Calculations on Ti(N(CH3)2)4 adsorbed on Si-terminated TiSi(210) (axes b < c < a) with detailed balance with unit sticking on optB88-vdW//rev-vdW-DF2 (remark: the same calculation in rev-vdW-DF2 missed its lab check on binding energies; some starts fell apart, so it may be short-lived) yield a log10 of the desorption rate constant in s⁻¹ at 200 °C of 1.1, a log10 of the desorption rate constant in s⁻¹ at 300 °C of 4.7 and a log10 of the desorption rate constant in s⁻¹ at 400 °C of 7.2.
With r2SCAN on r2SCAN+rVV10 geometries, we obtain for an O atom (in C3H8AlO2; bonded to C and Al, and to Ga of the surface) of the adsorbed product of the step O-AlMe(OiPr)* + H2O → O-Al(OH)(OiPr)* + CH4 (earlier: AlMe2(OiPr) monomer binds at O-H and loses Me as CH4) on amorphous InGaZnO$_4$ with 6.9 OH groups/nm² (areal coverage of 0.86 per square nanometer) (remark: one small patch, and a learned potential made the glass; the surface is metastable, as it has a lower form; the product may have lower forms) a ground-state q$_{Bader}$(O) of -1.32 e, an atoms-in-molecules (AIM) charge on O with the core vacancy present and its charge counted of -0.78 e and a change in adsorbate Bader electron population from the ground state to the core-hole state (overestimates electron transfer) of 0.21.
Calculations on single Ag atom on freestanding 1T-PtS$_2$ monolayer with one S vacancy in the top S layer with r2SCAN+rVV10 (remark: this method missed its lab check) yield a binding energy at the most stable site, relative to the free atom (positive = bound) of 2.82 eV, an energy at the penetration transition state, referenced to the free atom of 0.21 eV, an energy at the most stable site relative to bulk Ag of 0.35 eV, an E$_{TS}$ for penetration vs. bulk Ag of 3.38 eV, a most favorable site energy, adatom on the perfect sheet as reference of -1.43 eV and a transition-state energy for passing through the sheet, relative to an adatom on the pristine sheet of 1.60 eV.
Calculations on N$_{\mathrm{i}}$ diffusion in AlNi (Pm$\bar{3}$m) (p(N$_2$) = 1 bar, dilute-solution approximation, compound formation neglected) with RPBE + harmonic transition-state theory on rescaled r2SCAN geometries and vibrations (remark: not checked against measurements) yield a base-10 logarithm of the permeability in atoms per meter per second at 100 °C of -11.6, a base-10 logarithm of the permeability in atoms per meter per second at 400 °C of 1.6 and a base-10 logarithm of the permeability in atoms per meter per second at 800 °C of 7.8.
Calculations on the reaction Si-N + CH3OH → Si-OCH3 + H-N of one molecule with one Si-N bond in hydrogenated amorphous SiCN with 39 atomic percent hydrogen (simulated as Si$_{36}$N$_{22}$C$_{28}$H$_{54}$) (at one 1.77 Å bond chosen for its low-energy transition state, attacked Si coordinated by 2 N and 2 C, leaving N by 1 H and 2 Si at 116° and 118° to that bond) with r2SCAN+rVV10 (remark: this method missed its lab check on reaction energies; the glass is a bond-switching model; the attacked bond doesn't fully break) yield a change in Gibbs free energy on reaction at 1 bar per gaseous species and 25 °C of -0.16 eV, a change in Gibbs free energy on reaction at 1 bar per gaseous species and 400 °C of 0.52 eV and a change in Gibbs free energy on reaction at 1 bar per gaseous species and 900 °C of 1.39 eV.
Calculations on the reaction [C4H10O3P]* + Ru(tmm)(CO)3 → [C4H10O3P]Ru(tmm)(CO)2* + CO (Ru(tmm)(CO)3 = tricarbonyl(trimethylenemethane)ruthenium) at a full inhibitor layer of butylphosphonic acid (bound by BuPO3H2 + OH* → PC4H10O3* + H2O; 3.4 per nm²) on amorphous SiO$_2$ with 4.1 OH/nm² (1.45 nm² supercell, gas pressure 10 Pa) with transition-state theory on ωB97M-V//r2SCAN+rVV10 (remark: not checked against measurements; an unconfirmed saddle; one patch of a glass that a learned potential made; the slab has a lower form; with estimated vibrations) yield an Arrhenius activation energy for reaction from the adsorbed state (250 °C) of 1.62 eV, a log10 of the first-order rate constant for reaction of the adsorbed species, in s⁻¹, at 250 °C of -3.7, a log10 of the rate constant of the reverse reaction in s⁻¹ at 250 °C of 5.6 and a decadic logarithm of the reaction probability per incident molecule at 250 °C of -15.3.
Calculations on Mn at the coincidence interface of Rh(111) with Ta-terminated WC-type TaN(0001) (one solute atom per 1.00 nm², matched at 16:13 surface cells, rotated by 13.9°, TaN strained by 1.5% and 1.5%) with RPBE (remark: not checked against measurements; an idealized interface, with no sites tried inside the TaN) yield a lowest segregation energy, referenced to a substitutional site in bulk Rh (negative values favour segregation) of 0.00 eV.
Calculations on the SbCl$_2$(OH$_2$) + Cl channel of gas-phase SbCl$_3$(OH$_2$) dissociation with PBE0-D3(BJ)//ωB97X-D3(BJ) (remark: not checked against measurements) yield a ΔE$_{diss}$(0 K) of 3.43 eV.
With ωB97M-V//ωB97X-D3(BJ), we obtain for the gas-phase dissociative ionization e⁻ + Y(OH)2 → Y(OH) + OH⁺ + 2 e⁻ (remark: not checked against measurements) a thermochemical reaction threshold ΔE(0 K) of 17.82 eV.
With CCSD(T)//ωB97X-D3(BJ), we obtain for the dissociative attachment process e + GeClI$_2$ → I + GeClI⁻ in the gas phase (remark: not checked against measurements) a thermochemical reaction threshold ΔE(0 K) of -0.82 eV.
Calculations on a van der Waals stack of 4 WS$_2$ monolayers in AbA/CaC/BcB/CbC registry (stacking notation starts at the bottom, capitals mark anions) with rev-vdW-DF2 (remark: not checked against measurements) yield a V_2 − V_1 (mean electrostatic potential at each layer's atoms, layers numbered from the bottom) of 68.8 mV, a V_3 − V_2 (mean electrostatic potential at each layer's atoms, layers numbered from the bottom) of 60.6 mV and a V_4 − V_3 (mean electrostatic potential at each layer's atoms, layers numbered from the bottom) of -8.3 mV.
With r2SCAN+rVV10//rev-vdW-DF2, we obtain for an adlayer of MoCp on Mo(321) (slab cell with a surface area of 1.67 nm²) (remark: not checked against measurements; a forced packing, past saturation) an adlayer formation energy per adsorbate at 4.8/nm², with bulk Mo, gaseous CH$_4$ and gaseous H$_2$ as reference states of 5.50 eV.
With r2SCAN+rVV10, we obtain for Gd-substituted wurtzite AlN (33.3% cation-site substitution) (fully relaxed, single Al$_{32}$Gd$_{16}$N$_{48}$ SQS, single domain) (remark: not checked against measurements) an elastic tensor component C$_{11}$ of 245 GPa, an elastic tensor component C$_{12}$ of 127 GPa, an elastic tensor component C$_{13}$ of 119 GPa, an elastic tensor component C$_{33}$ of 238 GPa and an elastic tensor component C$_{44}$ of 67 GPa.
With optB88-vdW//r2SCAN+rVV10, we obtain for the reaction C3H7Cl2Si* + H* → C3H8 + Cl2Si* at a full inhibitor layer of trichloro(propyl)silane (bound by Si(nPr)Cl3 + H* → SiC3H7Cl2* + HCl; 2.5 per nm²) on amorphous HfO$_2$ with 6.7 OH/nm² (in-plane cell area 1.19 nm²) (remark: r2SCAN+rVV10 missed its lab check on layers' densities and losses; a lower path may exist; one patch of a glass that a learned potential made) an activation energy barrier of 2.28 eV.
Calculations on a •N=Si2 center near the interface of Si$_3$N$_4$ on Si(001) (0.1 Å into the Si from interface 2, total charge 0, reaction: N• + H2 → N-H + H) with r2SCAN + harmonic transition-state theory (remark: one path at one site in one model; the released atom ends up bonded, not free; only H's modes are counted, with one too many at the saddle; no tunnelling; not checked against measurements) yield a forward kinetic isotope effect, k$_H$/k$_D$, at 125 °C of 1.2 and a forward kinetic isotope effect, k$_H$/k$_D$, at 400 °C of 1.2.
With HSE06 on r2SCAN+rVV10 geometries, we obtain for a single ZrSe$_2$ sheet on a polar monolayer Ga$_2$Se$_3$ substrate of the α-In$_2$Se$_3$ structure type (1×1/1×1 stack, matching strain applied to the polar layer, its polarization P switched away → toward ZrSe$_2$) (remark: not checked against measurements) a change in valence band offset (ZrSe$_2$ VBM minus polar-layer VBM) of -1.325 eV, a change in ΔE$_C$ (E$_C$ of ZrSe$_2$ minus E$_C$ of the polar layer) of -1.345 eV and a change in the average electrostatic potential at the ZrSe$_2$ atoms relative to that at the polar-layer atoms of 1.272 V.
Calculations on Cu$_4$Ge$_4$Y$_3$ (Immm) (r2SCAN-relaxed structure, a < b < c) with DFT (PBEsol) yield a specific Sharvin conductance, (111) plane of 0.284 ×10¹⁵ S/m².
With ωB97M-V//ωB97X-D3(BJ), we obtain for the reaction CH2(SiCl3)2⁺(g) → SiCl3CHSiCl3(g) + H⁺(g) (parent molecule: bis(trichlorosilyl)methane) (remark: not checked against measurements) a D(0 K) of 7.14 eV.
With optB88-vdW on rev-vdW-DF2 geometries, we obtain for an ordered monolayer of the phosphonic acid C12H27O3P (R-PO(OH)2 → RPO3* + H2, R = dodecyl) on pristine W(110) (packing density 3.54 molecules/nm², 1 per supercell) (remark: not checked against measurements; noisy by about 0.05 eV) a bare-surface work function Φ$_0$ of 5.06 eV.
Calculations on C_i at the Σ5 (310)[001] STGB of CsCl-type RuAl (0.84 nm² per solute atom) with RPBE (remark: not checked against measurements) yield a free-surface minus interface segregation energy per solute atom (Rice-Wang, negative = embrittling), with the most stable site on either fracture surface of -0.76 eV.
Calculations on the (211) surface of VAl3 (I4/mmm) (outer planes as cut: Al/V/Al/Al at depths of 0.0/0.4/0.8/1.2 Å, axes: 3.8 × 3.8 × 8.3 Å) with RPBE//rev-vdW-DF2 (remark: not checked against measurements) yield a work function Φ of 3.9 eV.
With PBEsol on rescaled r2SCAN geometries, we obtain for interstitial B in Ti (P63/mmc) (under 1 bar each of B2H6 and H2, if no compound forms) (remark: the same calculation in r2SCAN missed its lab check on heats of solution; beyond the dilute limit, so only a formal value) a log₁₀ solubility of B (B/host atomic ratio) at 100 °C of 9.6, a log₁₀ solubility of B (B/host atomic ratio) at 400 °C of 7.6 and a log₁₀ solubility of B (B/host atomic ratio) at 800 °C of 6.8.
Calculations on the N-vacancy pair (N$_{\mathrm{O}}$–V$_{\mathrm{O}}$) in corundum (Al$_2$O$_3$) (charge 0, spin 1/2, about C1 symmetry, nucleus: Al with 5 O at 1.84 to 1.94 Å, 3.39 Å from the atom with the most spin) with HSE06 hybrid DFT yield a ²⁷Al C$_Q$ of 7.14 MHz, an asymmetry parameter η of 0.21, a local spin population from Voronoi analysis of 0.229 electrons, a PAW-sphere s spin population of the atom of 0.020 electrons, a p-orbital spin population in the atom's PAW sphere of 0.031 electrons and a d-projected spin magnetization within the atom's PAW sphere of 0.010 electrons.
Calculations on solid Sn2F4 (molecules joined by long bonds, space group C2/c, 4 formula units per primitive cell) with r2SCAN-D4//rev-vdW-DF2 (remark: the same calculation in rev-vdW-DF2 missed its lab check on differences between like compounds; melting and decomposition are ignored) yield a log10 VP (Pa, 25 °C) of -15.8, a log10 VP (Pa, 350 °C) of 0.1, a log10 VP (Pa, 400 °C) of 1.1, a log10 VP (Pa, 450 °C) of 2.1 and a sublimation temperature T$_{sub}$ at a vapour pressure of 1 mmHg of 727 K.
Calculations on Si (Fd-3m) with Al on 1.56% of the Si sites (7.7×10²⁰ cm⁻³) (periodic array of neutral dopants, at the undoped r2SCAN lattice, no spin-orbit coupling) with TASK on r2SCAN geometries (remark: not checked against measurements) yield an energy difference between the valence band edge and the Fermi level (E$_v$ − E$_F$) of 0.272 eV and an E$_{CBM}$ − E$_F$ of 1.223 eV.
With r2SCAN-D4//ωB97X-D3(BJ), we obtain for the gas-phase dissociative electron attachment e⁻ + HfCpCl → HfCp⁻ + Cl (remark: not checked against measurements; a ground state's spin is unsure) a thermochemical reaction threshold ΔE(0 K) of 5.04 eV.
With HISS + one-dimensional multiphonon theory with HSE06 coupling, we obtain for the Pt interstitial (Pt$_{\mathrm{i}}$) in 4H-CSi (net spin moment: 1 μB for charge -1, 0 μB for charge -2) (remark: such values missed their lab check badly, and real capture can be far faster) a σ$_n$ (direct multiphonon, 300 K, q = -1) of 4e-17 cm².
With r2SCAN+rVV10 with PBEsol's Born charges and ε∞, we obtain for perovskite CaZrO3 ((110) film at +2% biaxial strain, space group Pnma, pseudocubic axes a ≤ b, single domain at 0 K and fixed strain) (remark: not checked against measurements) an average static dielectric constant of 46.1, a zero-frequency dielectric constant for E ⊥ film plane of 29.9, a static κ along the a axis of 29.4, a static dielectric tensor component ε$_{bb}$ of 29.4 and a static dielectric constant along c of 79.5.
Calculations on a Si atom (bonded to 1 O at 1.66 Å and 3 Si at 2.36 to 2.42 Å; 0.8 Å into the Si0.75Ge0.25 from the interface) in a stack of SiO$_2$ on (001)-oriented Si$_{0.75}$Ge$_{0.25}$ strained to match the silicon lattice with PBEsol ΔSCF on HSE06 geometries (remark: atoms' shifts narrowly missed their lab check; one small model of the interface; the alloy is an ordered stand-in; the frozen core made Si's shifts 12% too large in test molecules) yield a Si 2p core-level shift with respect to the mean binding energy in the Si$_{0.75}$Ge$_{0.25}$ interior of 0.88 eV, an initial-state Si 2p binding-energy shift with respect to the average line position in the Si$_{0.75}$Ge$_{0.25}$ interior of 0.57 eV and a ΔBE(Si 2p) from final-state screening (vs. Si$_{0.75}$Ge$_{0.25}$ interior average) of 0.31 eV.
Calculations on the gas-phase ligand exchange Ir(acac)(cod) + AlH3 → IrH(cod) + AlH2(acac) (acac: acetylacetonate, cod: 1,5-cyclooctadiene) with ωB97X-D3(BJ) yield a length of the reacting Ir–O bond in the first reactant of 2.06 angstrom, a Mayer bond order of the reacting Ir-O bond in the first reactant of 0.87, a first reactant's Hirshfeld charge on iridium of 0.20 e, a reacting Al-H bond distance in reactant 2 of 1.59 angstrom, a second-reactant Mayer bond order for the Al–H bond that undergoes reaction of 0.95 and a q(Al) (Hirshfeld, second reactant) of 0.49 e.
With HSE06 on r2SCAN+rVV10 geometries, we obtain for wurtzite GaN co-doped with Mg on 4.17% of cation sites and O on 4.17% of anion sites (stress-free, one Ga$_{46}$Mg$_2$N$_{46}$O$_2$ SQS, most favourable unconstrained ferroelectric reversal path identified in a cell of 48 f.u.) a calculated bandgap (at the transition state) of 3.0 eV.
With r2SCAN ΔSCF on HSE06 geometries, we obtain for a Si atom (bonded to 4 N at 1.65 to 1.84 Å; 5.1 Å into the amorphous Si3N4 from the interface at the Ga face (0001) of GaN) in a stack of Si3N4 on the polar faces of GaN (remark: atoms' shifts narrowly missed their lab check; one small model of the interface; the frozen core made Si's shifts 12% too large in test molecules) a Si 2p CLS vs. mean BE inside a-Si$_3$N$_4$ of 0.28 eV.